DFT results

Task: estimate the an optimally tuned hybrid (PBE-based, with a spin-orbit correction) result for chalcopyrite CuGaS2 (I-42d).
Answer: theoretical excess of the least direct gap over the band gap, by the optimally tuned hybrid 0.00 eV

Q: What does an optimally tuned hybrid (PBE-based, with a spin-orbit correction) give for Cu1 Lu2 P1 S2 (R3m)?
A: The theoretical excess of the least direct gap over the band gap, by the optimally tuned hybrid is 1.13 eV.

Q: What does an optimally tuned hybrid (PBE-based, with a spin-orbit correction) give for CsAuTe (Pnma)?
A: The theoretical excess of the least direct gap over the band gap, by the optimally tuned hybrid is 0.00 eV.

Q: What does an optimally tuned hybrid (PBE-based, with a spin-orbit correction) give for Li2Pd3O7 (P3)?
A: The theoretical excess of the least direct gap over the band gap, by the optimally tuned hybrid is 0.03 eV.

Q: What does an optimally tuned hybrid (PBE-based, with a spin-orbit correction) give for scheelite-type BaWO4?
A: The theoretical excess of the least direct gap over the band gap, by the optimally tuned hybrid is 0.06 eV.

Task: estimate the an optimally tuned hybrid (PBE-based, with a spin-orbit correction) result for K3YV2O8 (P-3m1).
Answer: theoretical excess of the least direct gap over the band gap, by the optimally tuned hybrid 0.11 eV

Task: estimate the an optimally tuned hybrid (PBE-based, with a spin-orbit correction) result for defect chalcopyrite HgGa2Se4.
Answer: theoretical excess of the least direct gap over the band gap, by the optimally tuned hybrid 0.00 eV

Q: What does an optimally tuned hybrid (PBE-based, with a spin-orbit correction) give for Cd1 Ge1 N2 (Pca2_1)?
A: The theoretical excess of the least direct gap over the band gap, by the optimally tuned hybrid is 0.02 eV.

Task: estimate the an optimally tuned hybrid (PBE-based, with a spin-orbit correction) result for TlBi2O4I (P4/mmm).
Answer: theoretical excess of the least direct gap over the band gap, by the optimally tuned hybrid 0.28 eV

Task: estimate the an optimally tuned hybrid (PBE-based, with a spin-orbit correction) result for La1 O9 P3 (C222_1).
Answer: theoretical excess of the least direct gap over the band gap, by the optimally tuned hybrid 0.00 eV

Q: What does an optimally tuned hybrid (PBE-based, with a spin-orbit correction) give for Cu1 Rb2 S4 Ta1 (F222)?
A: The theoretical excess of the least direct gap over the band gap, by the optimally tuned hybrid is 0.27 eV.

Task: estimate the an optimally tuned hybrid (PBE-based, with a spin-orbit correction) result for Ga1 Li2 Na1 P2 (P-4m2).
Answer: theoretical excess of the least direct gap over the band gap, by the optimally tuned hybrid 0.00 eV

Task: estimate the an optimally tuned hybrid (PBE-based) result for AlO(OH) (Pmn21).
Answer: theoretical excess of the least direct gap over the band gap, by the optimally tuned hybrid 0.00 eV, tuned share of exact exchange at short range 35.0 % and spread of the Wannier function that it's tuned on 0.88 Å²

Task: estimate the an optimally tuned hybrid (PBE-based, with a spin-orbit correction) result for H4 Mg1 Rb2 (Pnma).
Answer: theoretical excess of the least direct gap over the band gap, by the optimally tuned hybrid 0.03 eV

Q: What does an optimally tuned hybrid (PBE-based, with a spin-orbit correction) give for Hg1 Lu1 Se3 Tl1 (Cmcm)?
A: The theoretical excess of the least direct gap over the band gap, by the optimally tuned hybrid is 0.15 eV.

Q: What does an optimally tuned hybrid (PBE-based, with a spin-orbit correction) give for tetragonal LiLuF4?
A: The theoretical excess of the least direct gap over the band gap, by the optimally tuned hybrid is 0.00 eV.

Task: estimate the an optimally tuned hybrid (PBE-based, with a spin-orbit correction) result for Ba1 Br1 I1 (Pnma).
Answer: theoretical excess of the least direct gap over the band gap, by the optimally tuned hybrid 0.00 eV

Q: What does an optimally tuned hybrid (PBE-based, with a spin-orbit correction) give for ordered GaAs0.5P0.5 (P3m1)?
A: The theoretical excess of the least direct gap over the band gap, by the optimally tuned hybrid is 0.00 eV.

Task: estimate the an optimally tuned hybrid (PBE-based, with a spin-orbit correction) result for Cd1 O7 S2 (P2_1).
Answer: theoretical excess of the least direct gap over the band gap, by the optimally tuned hybrid 0.05 eV

Q: What does an optimally tuned hybrid (PBE-based) give for Li1 Na1 O7 Si3 (Cc)?
A: The theoretical excess of the least direct gap over the band gap, by the optimally tuned hybrid is 0.18 eV, the tuned share of exact exchange at short range is 39.2 % and the spread of the Wannier function that it's tuned on is 1.04 Å².

Task: estimate the an optimally tuned hybrid (PBE-based, with a spin-orbit correction) result for MoSBr (F-43m).
Answer: theoretical excess of the least direct gap over the band gap, by the optimally tuned hybrid 0.02 eV

Task: estimate the an optimally tuned hybrid (PBE-based, with a spin-orbit correction) result for F6 Hg1 Pt1 (R-3).
Answer: theoretical excess of the least direct gap over the band gap, by the optimally tuned hybrid 0.08 eV

Task: estimate the an optimally tuned hybrid (PBE-based, with a spin-orbit correction) result for Mg2 Rb1 Se4 Y1 (R-3m).
Answer: theoretical excess of the least direct gap over the band gap, by the optimally tuned hybrid 0.19 eV

Task: estimate the an optimally tuned hybrid (PBE-based, with a spin-orbit correction) result for Be3 O4 Sr1 (P-62c).
Answer: theoretical excess of the least direct gap over the band gap, by the optimally tuned hybrid 0.00 eV

Task: estimate the an optimally tuned hybrid (PBE-based) result for Na3As-type Na3P.
Answer: theoretical excess of the least direct gap over the band gap, by the optimally tuned hybrid 0.00 eV, tuned share of exact exchange at short range 31.7 % and spread of the Wannier function that it's tuned on 2.91 Å²

Q: What does an optimally tuned hybrid (PBE-based, with a spin-orbit correction) give for Br5 Rh2 Te1 (C2/m)?
A: The theoretical excess of the least direct gap over the band gap, by the optimally tuned hybrid is 0.00 eV.

Q: What does an optimally tuned hybrid (PBE-based, with a spin-orbit correction) give for orthorhombic AgInS2?
A: The theoretical excess of the least direct gap over the band gap, by the optimally tuned hybrid is 0.00 eV.

Q: What does an optimally tuned hybrid (PBE-based, with a spin-orbit correction) give for Br6 Mg2 Sr1 (R-3)?
A: The theoretical excess of the least direct gap over the band gap, by the optimally tuned hybrid is 0.00 eV.

Q: What does an optimally tuned hybrid (PBE-based) give for cubic Ca3PCl3?
A: The theoretical excess of the least direct gap over the band gap, by the optimally tuned hybrid is 0.00 eV, the tuned share of exact exchange at short range is 30.9 % and the spread of the Wannier function that it's tuned on is 3.82 Å².

Q: What does an optimally tuned hybrid (PBE-based, with a spin-orbit correction) give for Ba2 Ge1 Hf1 O6 (Fm-3m)?
A: The theoretical excess of the least direct gap over the band gap, by the optimally tuned hybrid is 0.06 eV.

Q: What does an optimally tuned hybrid (PBE-based) give for B7 H29 Mg4 (C2)?
A: The theoretical excess of the least direct gap over the band gap, by the optimally tuned hybrid is 0.16 eV, the tuned share of exact exchange at short range is 53.7 % and the spread of the Wannier function that it's tuned on is 4.65 Å².

Task: estimate the an optimally tuned hybrid (PBE-based, with a spin-orbit correction) result for Hg1 O2 Sr1 (R-3m).
Answer: theoretical excess of the least direct gap over the band gap, by the optimally tuned hybrid 0.22 eV